Relaxed structures from a DFT study of interstitial O near the interface of Al2O3 on Al0.25Ga0.75N(0001)

They can include metastable forms and reference structures, such as a clean host or a free molecule. Learned potentials proposed many of the starting structures, and made any amorphous part.

A periodic cell (Al71Ga56H4N75O80, charge -1, net moment 1 μB), relaxed in r2SCAN:
286
Lattice="11.4785 0 0 -0.4415 11.47 0 -0.3357 -0.4538 23.5157" pbc="T T T"
N 3.485 0.889 0.007
N 5.571 3.18 0.027
N 8.717 2.397 0.148
N 2.522 4 0.118
N 10.944 4.793 0.116
N 7.838 5.495 0.058
N 0.792 10.092 0.052
N 0.347 1.684 0.19
N 4.706 6.29 0.195
N 6.914 8.594 0.176
N 3.943 9.329 0.246
N 6.529 0.166 0.306
N 1.729 7.079 0.263
N 10.032 7.844 0.316
N 9.105 10.922 0.324
Al 5.168 1.459 0.728
Ga 2.171 2.179 0.728
Ga 7.343 3.72 0.691
Ga 10.469 3.004 0.76
Ga 4.315 4.465 0.769
Ga 1.215 5.255 0.81
Ga 9.565 6.001 0.813
Ga 6.533 6.765 0.781
Al 3.479 7.572 0.84
Ga 0.349 8.35 0.845
Ga 2.558 10.626 0.759
Ga 10.948 11.342 0.809
Al 8.274 0.719 0.885
Ga 8.66 9.093 0.901
Al 5.659 9.838 0.859
N 5.163 1.398 2.661
N 2.138 2.174 2.692
N 10.507 2.968 2.709
N 7.391 3.729 2.681
N 4.306 4.492 2.721
N 6.515 6.8 2.729
N 3.387 7.554 2.717
N 5.654 9.894 2.736
N 2.543 10.675 2.703
N 10.936 11.374 2.742
N 8.226 0.683 2.759
N 1.23 5.305 2.756
N 9.604 6.014 2.76
N 0.386 8.299 2.775
N 8.716 9.091 2.811
Al 3.431 0.939 3.342
Ga 5.629 3.195 3.324
Ga 3.855 9.366 3.347
Al 6.485 0.182 3.35
Ga 0.358 1.691 3.374
Ga 8.723 2.473 3.361
Ga 2.539 3.975 3.351
Ga 10.943 4.746 3.385
Ga 7.824 5.505 3.359
Ga 4.743 6.287 3.354
Al 1.676 7.047 3.375
Ga 10.063 7.811 3.383
Ga 6.941 8.584 3.413
Ga 0.803 10.114 3.393
Ga 9.154 10.893 3.405
N 6.496 0.177 5.246
N 3.397 0.942 5.23
N 0.301 1.72 5.329
N 8.773 2.477 5.316
N 5.645 3.231 5.271
N 2.536 3.992 5.297
N 10.925 4.709 5.343
N 7.813 5.548 5.309
N 4.795 6.32 5.308
N 1.662 7.04 5.273
N 10.029 7.84 5.331
N 3.824 9.38 5.265
N 0.814 10.112 5.301
N 9.152 10.841 5.346
N 6.986 8.559 5.353
Ga 8.26 0.677 5.932
Ga 5.156 1.441 5.918
Ga 7.41 3.739 5.919
Ga 4.315 4.513 5.889
Ga 9.606 6.032 5.918
Al 6.531 6.809 5.908
Ga 3.43 7.602 5.907
Ga 0.35 8.347 5.917
Al 8.727 9.09 5.933
Ga 5.601 9.863 5.939
Ga -0.086 -0.092 6.006
Ga 2.09 2.198 5.97
Al 10.495 2.959 5.953
Ga 1.222 5.267 5.955
Al 2.557 10.692 6.027
O 1.512 11.246 7.488
N 3.508 10.735 7.657
N 4.274 4.526 7.834
N 6.551 6.785 7.802
N 8.785 9.08 7.836
N 8.196 0.744 7.887
N 5.2 1.575 7.853
N 2.04 2.329 7.942
N 10.483 2.936 7.863
N 7.464 3.735 7.874
N 1.252 5.28 7.937
N 9.632 6.026 7.865
N 3.46 7.615 7.874
N 0.353 8.345 7.883
N 5.767 9.809 7.885
N 11.13 0.011 7.961
Ga 3.405 0.94 8.443
Ga 5.655 3.298 8.444
Ga 4.776 6.293 8.419
Ga 6.424 0.203 8.475
Al 0.313 1.692 8.516
Al 8.737 2.457 8.461
Al 2.575 4.02 8.484
Ga 10.918 4.732 8.5
Ga 7.865 5.527 8.472
Ga 1.695 7.1 8.512
Ga 10.075 7.789 8.509
Ga 7.048 8.556 8.466
Al 4.052 9.284 8.522
Ga 9.016 10.9 8.536
Ga 0.511 10.146 8.559
N 4.775 6.282 10.347
N 3.354 0.895 10.445
N 8.77 2.47 10.354
N 5.609 3.291 10.391
N 2.657 4.003 10.403
N 7.824 5.542 10.428
N 6.953 8.676 10.407
N 3.873 9.389 10.398
N 6.432 0.202 10.459
N 0.294 1.688 10.49
N 10.878 4.704 10.482
N 1.695 7.045 10.496
N 10.069 7.767 10.466
N 0.826 10.068 10.485
N 9.162 10.888 10.495
Ga 7.409 3.723 10.923
Ga 1.234 5.212 10.891
Ga 5.106 1.522 10.994
Ga 2.081 2.233 11.026
Al 10.455 2.935 11.035
Al 4.384 4.569 10.996
Ga 6.509 6.855 10.979
Ga 3.498 7.588 10.998
Ga 8.747 9.103 11.028
Al 5.611 9.904 11.004
Ga 8.235 0.7 11.077
Ga 0.343 8.269 11.15
Al 2.555 10.608 11.069
Ga -0.092 -0.159 11.186
Ga 9.549 6.013 11.179
H 8.22 0.745 12.612
O 1.157 4.991 12.726
O 5.355 9.894 12.746
O 4.739 2.023 12.839
O 7.345 3.388 12.764
O 4.741 4.766 12.761
O 6.592 7.316 12.754
O 3.868 7.469 12.803
O 9.065 8.95 12.849
O 10.41 2.973 12.871
O 2.592 10.781 12.883
O 1.875 2.418 12.975
O 9.01 6.105 13.018
O -0.253 10.724 12.988
O 0.236 7.881 13.058
Al 5.695 3.385 13.619
Al 8.153 7.633 13.571
Al 8.768 2.849 13.746
Al 0.528 3.545 13.655
Al 5.319 8.281 13.708
Al 3.986 6.021 13.82
Al 0.834 6.372 13.786
Al 4.167 10.729 13.82
Al 3.324 2.164 13.968
Al 10.573 9.19 13.952
Al 1.143 11.157 14.17
O 8.694 1.281 14.631
O -0.364 5.368 14.615
O 2.398 6.163 14.667
O 5.545 0.394 14.814
O 4.139 3.536 14.841
Al 9.336 5.699 14.803
O 6.96 8.554 14.77
O 5.093 6.764 14.943
O 4.232 9.303 14.867
O 3.099 0.687 14.983
O 0.44 0.804 15.05
O 9.595 7.597 15.003
O 6.681 2.907 15.089
O 9.03 3.946 15.059
O 0.755 9.658 15.123
O 9.478 10.189 15.129
Al 10.171 0.442 15.257
Al 7.043 1.083 15.434
O 0.858 3.353 15.395
O 7.522 5.846 15.531
Al 8.004 9.538 15.852
Al 6.507 7.228 16.023
Al 7.497 4.13 16.183
Al 4.508 0.752 16.349
Al -0.115 4.737 16.332
Al 2.349 6.348 16.433
O 7.264 11.007 16.412
Al 0.556 1.925 16.547
Al 4.35 3.861 16.582
Al 4.025 9.028 16.558
O 2.508 8.099 16.738
O 10.315 1.269 16.784
O 9.744 5.689 16.827
Al 0.99 9.123 16.774
O 0.74 6.127 16.908
Al 9.646 7.472 16.915
O 6.147 1.337 17.037
O 7.984 8.166 16.993
O 3.812 2.266 17.129
O 5.929 4.418 17.231
O 5.308 7.951 17.228
O 3.27 5.113 17.292
O 10.809 8.778 17.301
O 3.947 10.661 17.295
O -0.21 3.402 17.545
O 8.486 3.695 17.667
Al 7.159 0.29 17.933
Al 9.612 2.38 17.948
O 1.508 1.316 17.984
O 1.568 9.811 18.364
O 8.484 1.108 18.65
Al 9.075 5.243 18.556
Al 3.271 2.236 18.813
O 9.722 7.125 18.868
Al 5.061 7.582 18.949
Al 10.269 9.201 18.98
Al 1.516 -0.082 19.1
Al 5.886 4.544 19.056
O 5.895 10.706 19.088
O 2.099 3.589 19.2
Al 2.922 5.217 19.243
O 8.673 10.021 19.195
Al 4.078 10.572 19.215
O -0.638 10.918 19.183
Al 0.272 3.365 19.332
O 4.644 5.918 19.301
O 3.738 8.732 19.259
O 1.689 6.562 19.364
O 3.395 0.528 19.466
O 10.557 2.058 19.48
O 4.783 3.189 19.525
O 10.642 4.844 19.482
Al 1.942 8.367 19.525
Al 9.841 0.388 19.562
O 7.526 5.123 19.57
Al -0.182 6.571 19.688
Al 7.102 9.6 19.717
O 6.494 8.007 19.8
O 0.119 8.426 19.95
O 1.576 -0.342 21.015
O 6.707 1.993 21.209
O 0.539 3.529 21.213
O 3.038 5.032 21.169
O 3.977 10.531 21.186
O 9.282 0.523 21.286
O 2.043 8.592 21.342
O 3.393 2.204 21.419
Al 5.218 2.849 21.427
O 5.786 4.676 21.409
O 8.928 3.763 21.465
Al 7.583 5.044 21.516
O 10.808 6.282 21.451
O 7.224 9.675 21.487
Al 3.174 0.378 21.554
O 8.01 6.84 21.595
O 4.812 7.556 21.584
O 10.007 9.194 21.603
Al 0.466 9.519 21.628
Al 10.585 4.461 21.723
Al 8.323 2.034 21.771
Al 2.229 3.554 21.759
Al 4.46 5.81 21.849
Al 6.616 7.99 21.754
Al 3.664 8.923 21.904
Al 9.619 7.456 22.009
Al 8.735 10.393 22.026
H 0.003 1.21 22.684
H 6.224 -0.305 22.797
H 1.358 6.641 22.758

A periodic cell (Al71Ga56H4N75O80), relaxed in r2SCAN:
286
Lattice="11.4785 0 0 -0.4415 11.47 0 -0.3357 -0.4538 23.5157" pbc="T T T"
N 3.49 0.88 0.004
N 5.577 3.175 0.015
N 0.799 10.077 0.035
N 8.708 2.393 0.125
N 2.526 3.999 0.112
N 10.94 4.803 0.082
N 7.84 5.493 0.061
N 0.348 1.678 0.172
N 4.712 6.291 0.188
N 6.918 8.589 0.179
N 3.95 9.322 0.244
N 6.535 0.155 0.298
N 1.735 7.084 0.262
N 10.038 7.843 0.321
N 9.102 10.914 0.307
Al 5.181 1.454 0.698
Ga 2.178 2.174 0.694
Ga 10.457 3.016 0.7
Ga 7.346 3.717 0.676
Ga 4.328 4.465 0.739
Ga 2.56 10.609 0.732
Ga 1.207 5.26 0.772
Ga 9.567 6 0.801
Ga 6.537 6.761 0.775
Al 3.485 7.569 0.836
Ga 0.352 8.348 0.845
Ga 10.947 11.319 0.76
Al 8.28 0.715 0.865
Ga 8.662 9.088 0.894
Al 5.663 9.832 0.853
N 5.186 1.391 2.638
N 10.484 2.987 2.643
N 8.24 0.678 2.746
N 2.146 2.163 2.683
N 7.39 3.724 2.677
N 4.329 4.493 2.695
N 1.223 5.313 2.725
N 6.521 6.795 2.731
N 3.394 7.552 2.727
N 5.655 9.888 2.741
N 2.546 10.648 2.689
N 10.935 11.334 2.692
N 9.608 6.01 2.758
N 0.39 8.303 2.788
N 8.718 9.082 2.81
Ga 0.296 1.675 3.226
Al 6.506 0.179 3.331
Al 3.467 0.903 3.26
Ga 8.726 2.474 3.344
Ga 5.635 3.189 3.308
Ga 2.554 4.011 3.263
Ga 4.753 6.282 3.347
Ga 3.865 9.356 3.343
Ga 10.945 4.738 3.366
Ga 7.829 5.497 3.354
Al 1.676 7.043 3.37
Ga 10.065 7.802 3.379
Ga 6.947 8.575 3.403
Ga 0.803 10.114 3.384
Ga 9.159 10.881 3.384
N 0.22 1.688 5.139
N 6.52 0.175 5.234
N 3.44 0.868 5.173
N 2.56 4.003 5.22
N 8.776 2.474 5.306
N 5.641 3.21 5.272
N 10.936 4.689 5.334
N 7.814 5.538 5.31
N 4.796 6.31 5.307
N 1.663 7.025 5.273
N 10.037 7.83 5.332
N 3.833 9.385 5.299
N 0.826 10.132 5.336
N 9.168 10.828 5.338
N 6.986 8.557 5.354
Ga 2.07 2.173 5.477
Ga 8.287 0.675 5.921
Ga 5.178 1.427 5.896
Al 10.511 2.936 5.941
Ga 7.415 3.727 5.918
Ga 4.32 4.501 5.886
Ga 9.614 6.013 5.92
Al 6.534 6.801 5.907
Ga 3.427 7.576 5.914
Ga 0.349 8.326 5.935
Al 8.734 9.079 5.929
Ga 5.631 9.864 5.913
Al 2.549 10.641 5.923
Ga 11.386 -0.071 5.954
Ga 1.23 5.233 5.952
O 1.472 2.055 7.201
N 4.287 4.512 7.834
N 6.547 6.806 7.796
N 8.753 9.086 7.826
N 2.573 10.623 7.833
N -0.079 -0.071 7.93
N 8.292 0.699 7.885
N 5.184 1.438 7.853
N 10.466 2.9 7.873
N 7.432 3.698 7.875
N 1.269 5.21 7.936
N 9.631 6.004 7.865
N 3.435 7.621 7.871
N 0.355 8.317 7.888
N 5.586 9.871 7.866
Ga 4.778 6.312 8.419
Ga 6.967 8.614 8.443
Ga 6.523 0.184 8.507
N 2.202 2.267 8.455
Al 8.737 2.446 8.477
Ga 5.63 3.234 8.454
Ga 10.912 4.7 8.516
Ga 7.85 5.518 8.471
Ga 1.678 7.054 8.513
Ga 10.063 7.787 8.509
Al 3.857 9.373 8.478
Ga 0.804 10.102 8.548
Ga 9.19 10.868 8.509
Ga 3.497 0.861 8.626
Al 0.297 1.673 8.58
Al 2.633 4.07 8.599
N 4.781 6.283 10.341
N 8.771 2.462 10.364
N 5.608 3.27 10.395
N 7.82 5.535 10.423
N 6.941 8.696 10.379
N 3.856 9.408 10.377
N 6.471 0.201 10.473
N 2.685 4.027 10.493
N 10.883 4.689 10.493
N 1.693 7.032 10.491
N 10.066 7.756 10.459
N 0.854 10.05 10.518
N 9.211 10.873 10.456
N 3.411 0.866 10.581
N 0.27 1.662 10.554
Ga 7.412 3.716 10.934
Ga 1.231 5.212 10.935
Al 4.413 4.577 11.034
Ga 6.514 6.867 10.966
Ga 3.499 7.591 10.985
Ga 8.749 9.101 11.008
Al 5.598 9.904 10.998
Ga 8.287 0.675 11.079
Ga 5.154 1.515 11.085
Ga 2.08 2.224 11.058
Al 10.449 2.925 11.075
Ga -0.069 -0.186 11.211
Ga 9.546 6.006 11.183
Ga 0.34 8.261 11.155
Al 2.557 10.581 11.158
H 8.313 0.676 12.614
O 6.603 7.342 12.734
O 5.335 9.898 12.739
O 7.35 3.375 12.772
O 4.784 4.786 12.781
O 1.145 4.995 12.758
O 3.87 7.468 12.792
O 9.069 8.96 12.831
O 4.759 2.044 12.888
O 10.406 2.985 12.9
O 1.879 2.425 13.003
O 9.007 6.107 13.018
O -0.246 10.722 13.01
O 2.586 10.752 12.952
O 0.233 7.88 13.06
Al 8.159 7.647 13.566
Al 5.708 3.409 13.654
Al 0.527 3.544 13.68
Al 5.323 8.281 13.707
Al 8.768 2.858 13.773
Al 3.986 6.028 13.83
Al 0.829 6.382 13.811
Al 4.173 10.72 13.851
Al 3.327 2.183 14.002
Al 10.573 9.195 13.958
Al 1.144 11.158 14.204
O 8.688 1.284 14.637
O -0.372 5.382 14.637
O 2.401 6.177 14.68
O 5.547 0.393 14.829
Al 9.329 5.707 14.808
O 6.966 8.56 14.765
O 4.14 3.57 14.856
O 5.106 6.773 14.933
O 4.247 9.293 14.881
O 3.097 0.708 15.014
O 9.591 7.606 15
O 0.438 0.809 15.067
O 6.688 2.917 15.11
O 9.034 3.955 15.081
O 0.75 9.655 15.139
O 9.474 10.195 15.129
Al 10.166 0.447 15.268
Al 7.043 1.087 15.449
O 0.856 3.362 15.416
O 7.523 5.851 15.534
Al 8.001 9.546 15.854
Al 6.51 7.235 16.023
Al 7.501 4.142 16.203
Al -0.125 4.746 16.347
Al 4.507 0.759 16.363
Al 2.344 6.352 16.448
O 7.266 11.014 16.422
Al 0.551 1.933 16.561
Al 4.351 3.875 16.6
Al 4.027 9.026 16.57
O 10.309 1.28 16.793
O 9.737 5.699 16.845
O 2.509 8.101 16.753
Al 0.988 9.122 16.787
O 0.735 6.134 16.924
Al 9.642 7.48 16.919
O 6.143 1.343 17.05
O 7.982 8.174 16.996
O 3.813 2.277 17.136
O 5.93 4.433 17.243
O 5.309 7.945 17.232
O 3.269 5.122 17.309
O 10.806 8.78 17.309
O 3.947 10.663 17.301
O -0.217 3.412 17.561
O 8.483 3.704 17.686
Al 7.156 0.295 17.943
O 1.508 1.33 18.001
Al 9.606 2.387 17.961
O 1.573 9.816 18.369
Al 9.072 5.253 18.571
O 8.48 1.113 18.66
Al 3.262 2.237 18.814
O 9.725 7.132 18.884
Al 5.066 7.579 18.951
Al 10.267 9.2 18.987
Al 1.514 -0.081 19.105
Al 5.886 4.55 19.065
O 5.895 10.703 19.09
O 2.099 3.593 19.214
Al 2.922 5.221 19.248
O 8.673 10.023 19.203
Al 4.081 10.573 19.214
O -0.637 10.917 19.184
Al 0.275 3.358 19.338
O 4.644 5.92 19.322
O 3.746 8.733 19.263
O 1.691 6.565 19.369
O 3.398 0.53 19.472
O 10.554 2.058 19.488
O 4.778 3.195 19.528
O 10.636 4.842 19.515
Al 1.951 8.368 19.522
Al 9.841 0.387 19.559
O 7.522 5.135 19.578
Al -0.175 6.579 19.692
Al 7.101 9.594 19.711
O 6.503 7.997 19.799
O 0.128 8.434 19.953
O 1.578 -0.345 21.016
O 6.696 1.978 21.192
O 0.538 3.517 21.217
O 3.034 5.037 21.175
O 3.983 10.531 21.188
O 9.281 0.52 21.282
O 2.053 8.587 21.341
O 3.393 2.201 21.423
Al 5.216 2.845 21.408
O 5.788 4.671 21.412
Al 3.179 0.374 21.537
O 8.917 3.76 21.457
Al 7.582 5.044 21.513
O 10.823 6.296 21.456
O 7.215 9.672 21.484
O 8.015 6.838 21.605
O 4.822 7.557 21.586
O 10.005 9.192 21.599
Al 0.471 9.508 21.609
Al 8.314 2.029 21.745
Al 2.229 3.552 21.745
Al 10.579 4.469 21.679
Al 6.621 7.986 21.749
Al 4.464 5.812 21.835
Al 3.673 8.92 21.896
Al 9.625 7.457 22.009
Al 8.729 10.387 22.008
H 0.015 1.204 22.665
H 6.234 -0.327 22.788
H 1.366 6.664 22.757

A periodic cell (Al71Ga56H4N75O80), relaxed in r2SCAN:
286
Lattice="11.4785 0 0 -0.4415 11.47 0 -0.3357 -0.4538 23.5157" pbc="T T T"
N 3.494 0.891 0.009
N 5.581 3.185 0.023
N 8.725 2.401 0.146
N 2.53 4.009 0.112
N 10.95 4.798 0.113
N 7.847 5.499 0.06
N 0.803 10.095 0.061
N 0.353 1.685 0.187
N 4.714 6.293 0.195
N 6.926 8.595 0.179
N 6.543 0.167 0.301
N 1.734 7.086 0.273
N 10.044 7.848 0.326
N 3.951 9.331 0.251
N 9.117 10.924 0.329
Al 5.184 1.463 0.708
Ga 2.178 2.188 0.705
Ga 10.476 3.01 0.747
Ga 7.352 3.724 0.68
Ga 4.324 4.467 0.758
Ga 1.221 5.261 0.803
Ga 9.573 6.004 0.809
Ga 6.541 6.766 0.774
Al 3.487 7.573 0.837
Al 5.672 9.84 0.85
Ga 2.568 10.627 0.753
Ga 10.959 11.343 0.806
Al 8.287 0.723 0.878
Ga 0.357 8.358 0.854
Ga 8.67 9.095 0.899
N 5.187 1.402 2.645
N 2.145 2.184 2.674
N 10.517 2.972 2.702
N 7.404 3.73 2.678
N 4.316 4.492 2.715
N 6.525 6.801 2.727
N 3.397 7.555 2.722
N 5.67 9.896 2.734
N 2.559 10.676 2.717
N 8.244 0.685 2.758
N 1.238 5.313 2.757
N 9.615 6.018 2.762
N 0.397 8.316 2.796
N 8.729 9.094 2.814
N 10.952 11.375 2.751
Al 6.504 0.186 3.333
Al 3.452 0.961 3.286
Ga 0.368 1.703 3.35
Ga 8.737 2.478 3.35
Ga 5.644 3.2 3.307
Ga 2.548 3.984 3.335
Ga 4.755 6.283 3.345
Ga 3.882 9.356 3.322
Ga 10.952 4.749 3.379
Ga 7.834 5.505 3.351
Al 1.683 7.053 3.38
Ga 10.073 7.81 3.385
Ga 6.956 8.58 3.401
Ga 0.814 10.123 3.4
Ga 9.166 10.893 3.394
N 6.52 0.178 5.236
N 3.425 0.961 5.176
N 0.319 1.722 5.315
N 8.789 2.474 5.311
N 5.657 3.227 5.263
N 2.545 3.99 5.29
N 10.931 4.703 5.341
N 7.818 5.543 5.303
N 4.804 6.311 5.299
N 1.664 7.048 5.282
N 10.043 7.84 5.334
N 7 8.555 5.35
N 3.863 9.369 5.265
N 0.858 10.146 5.357
N 9.18 10.835 5.351
Al 2.626 10.686 5.81
Ga 8.285 0.679 5.919
Ga 5.184 1.449 5.887
Ga 2.107 2.203 5.93
Al 10.508 2.955 5.949
Ga 7.423 3.735 5.91
Ga 4.326 4.508 5.883
Ga 9.609 6.023 5.915
Al 6.537 6.801 5.905
Ga 3.438 7.575 5.914
Al 8.74 9.079 5.933
Ga 5.644 9.86 5.915
Ga -0.076 -0.084 5.96
Ga 1.223 5.263 5.95
Ga 0.353 8.34 5.962
N 3.061 10.923 7.613
N 5.204 1.498 7.839
N 4.274 4.481 7.828
N 6.547 6.785 7.796
N 8.755 9.081 7.835
N -0.088 -0.056 7.933
N 8.271 0.705 7.881
N 2.04 2.26 7.92
N 10.499 2.888 7.864
N 7.451 3.692 7.866
N 1.246 5.23 7.928
N 9.591 5.957 7.858
N 3.473 7.565 7.863
N 0.232 8.205 7.908
O 2.138 9.793 7.92
N 5.642 9.836 7.861
Ga 5.653 3.256 8.441
Ga 4.775 6.273 8.413
Ga 6.975 8.591 8.448
Al 3.886 9.355 8.439
Ga 6.48 0.179 8.485
Al 8.747 2.441 8.465
Al 2.567 3.992 8.477
Ga 10.908 4.705 8.505
Ga 7.83 5.496 8.473
Ga 1.684 7.06 8.501
Ga 9.982 7.711 8.527
Ga 9.139 10.883 8.505
Ga 3.441 1.08 8.551
Al 0.329 1.683 8.556
Ga 0.466 9.959 8.676
N 4.763 6.274 10.339
N 3.838 9.427 10.344
N 8.768 2.459 10.353
N 5.596 3.269 10.383
N 2.646 3.983 10.393
N 7.8 5.524 10.426
N 6.926 8.688 10.386
N 6.442 0.203 10.454
N 3.347 0.901 10.492
N 0.291 1.676 10.509
N 10.869 4.691 10.482
N 1.682 7.036 10.485
N 10.03 7.739 10.476
N 9.192 10.877 10.458
N 0.782 10.033 10.568
Ga 7.397 3.706 10.927
Ga 1.228 5.204 10.89
Ga 5.119 1.512 11.039
Al 4.377 4.562 10.992
Ga 6.494 6.857 10.97
Ga 3.489 7.604 10.961
Ga 8.727 9.099 11.019
Al 5.577 9.907 10.982
Ga 8.254 0.681 11.068
Ga 2.067 2.24 11.084
Al 10.447 2.928 11.053
Al 2.526 10.595 11.097
Ga -0.104 -0.169 11.241
Ga 9.523 5.989 11.191
Ga 0.31 8.223 11.182
H 8.276 0.678 12.602
O 1.159 4.995 12.722
O 6.593 7.338 12.737
O 5.319 9.91 12.725
O 7.333 3.361 12.76
O 4.737 4.762 12.755
O 3.87 7.484 12.77
O 9.061 8.958 12.841
O 4.729 2.02 12.855
O 10.4 2.975 12.88
O 2.57 10.781 12.897
O 1.862 2.429 13.001
O 8.995 6.099 13.023
O -0.281 10.743 13.033
O 0.223 7.87 13.073
Al 5.687 3.385 13.634
Al 8.15 7.64 13.569
Al 0.504 3.574 13.68
Al 5.315 8.299 13.696
Al 8.756 2.847 13.761
Al 3.988 6.04 13.796
Al 0.836 6.369 13.797
Al 4.15 10.744 13.832
Al 3.313 2.167 13.993
Al 10.561 9.185 13.977
Al 1.136 11.153 14.198
O 8.693 1.273 14.627
O -0.366 5.338 14.599
O 2.409 6.17 14.655
O 5.55 0.396 14.82
O 4.145 3.534 14.848
Al 9.332 5.697 14.808
O 6.961 8.563 14.763
O 5.095 6.777 14.92
O 4.232 9.309 14.864
O 3.108 0.676 14.987
O 9.604 7.597 14.996
O 0.449 0.801 15.084
O 6.689 2.909 15.091
O 9.027 3.946 15.066
O 0.749 9.644 15.129
O 9.472 10.189 15.145
Al 10.173 0.443 15.268
Al 7.047 1.082 15.442
O 0.865 3.354 15.41
O 7.52 5.849 15.528
Al 7.994 9.545 15.861
Al 6.505 7.231 16.014
Al 7.495 4.135 16.189
Al -0.112 4.742 16.338
Al 4.517 0.755 16.359
Al 2.36 6.355 16.424
O 7.261 11.013 16.424
Al 0.554 1.932 16.566
Al 4.348 3.864 16.59
Al 4.03 9.034 16.556
O 2.518 8.103 16.739
O 10.306 1.286 16.788
O 9.748 5.692 16.821
Al 0.992 9.113 16.781
O 0.739 6.153 16.868
Al 9.649 7.475 16.915
O 6.149 1.348 17.044
O 7.984 8.164 16.988
O 3.809 2.267 17.131
O 5.928 4.424 17.231
O 5.31 7.951 17.223
O 3.266 5.116 17.292
O 10.809 8.78 17.305
O 3.954 10.664 17.3
O -0.207 3.414 17.556
O 8.486 3.706 17.674
Al 7.157 0.3 17.945
O 1.51 1.329 18.004
Al 9.607 2.389 17.959
O 1.571 9.811 18.366
Al 9.077 5.252 18.561
O 8.482 1.115 18.662
Al 3.265 2.237 18.815
O 9.724 7.122 18.867
Al 5.067 7.585 18.945
Al 10.275 9.21 18.98
Al 1.52 -0.082 19.106
Al 5.888 4.549 19.056
O 5.898 10.71 19.096
O 2.103 3.596 19.211
Al 2.923 5.225 19.243
O 8.678 10.024 19.201
Al 4.082 10.572 19.219
O -0.634 10.924 19.184
Al 0.276 3.366 19.34
O 4.646 5.923 19.303
O 3.742 8.733 19.265
O 1.684 6.565 19.354
O 3.399 0.528 19.472
O 10.556 2.064 19.486
O 4.786 3.192 19.525
O 10.642 4.847 19.496
Al 1.945 8.368 19.527
Al 9.845 0.393 19.565
O 7.526 5.131 19.573
Al -0.182 6.577 19.695
Al 7.107 9.605 19.721
O 6.498 8.011 19.802
O 0.12 8.432 19.954
O 1.581 -0.343 21.02
O 6.711 1.992 21.21
O 0.542 3.528 21.218
O 3.039 5.045 21.169
O 3.982 10.532 21.191
O 9.291 0.526 21.291
O 2.047 8.588 21.347
O 3.398 2.207 21.422
Al 5.224 2.852 21.415
O 5.79 4.679 21.411
Al 3.18 0.379 21.547
O 8.93 3.767 21.467
Al 7.588 5.049 21.51
O 10.818 6.29 21.459
O 7.232 9.677 21.492
O 8.02 6.844 21.6
O 4.822 7.56 21.591
O 10.017 9.198 21.616
Al 0.471 9.518 21.628
Al 2.235 3.561 21.748
Al 10.588 4.466 21.714
Al 8.329 2.037 21.765
Al 4.466 5.814 21.845
Al 6.625 7.992 21.751
Al 3.67 8.923 21.902
Al 9.628 7.46 22.016
Al 8.743 10.395 22.027
H 0.003 1.204 22.681
H 6.243 -0.308 22.791
H 1.358 6.654 22.768
